When scandium oxide (Sc4O) (space group Cmm2, orthorhombic) is calculated with r2SCAN, the bulk modulus is 79 GPa.